* ZrMoN₂ in P3m1, lead incorporated on the zirconium sublattice, 1 in every 9 substituted: optB88-vdW density of electronic states g(E) within roughly 0.4 eV on either side of the Fermi level 0.386 states/eV per atom